ordered AlAs₀.₇₅Sb₀.₂₅ (Amm2)
functional: LDA
remark: without LO-TO splitting
highest-frequency Γ mode without LO–TO splitting: 381 cm-1

SrOCl (C2/m)
functional: HSE06+BSE
ground-state direct-exciton binding energy: 2.982 eV

PtNi5 (Cmmm)
functional: HSE06
magnetic moment: 0.78 μB per atom

YMoO₃ (Pnma), -1.2% [001] uniaxial strain
functional: r2SCAN
remark: not the ground state
cell volume per atom: 12.2 Å³/atom

PdAl₂ (Fm3̄m), sheared by +4.5% between the [110] and [001] axes
functional: PBEsol
remark: without LO-TO splitting
highest-frequency Γ mode without LO–TO splitting: 286 cm-1

ZnGeO3 (Pmma)
functional: rVV10
remark: without LO-TO splitting
highest-frequency Γ mode without LO–TO splitting: 805 cm-1

Ga2SSe2 (I41md)
functional: PBEsol
remark: without LO-TO splitting
highest-frequency Γ mode without LO–TO splitting: 375 cm-1

RaAuSF (P4/nmm)
functional: HISS
lowest zone-centre optic mode frequency (negative when imaginary): -105.6 cm-1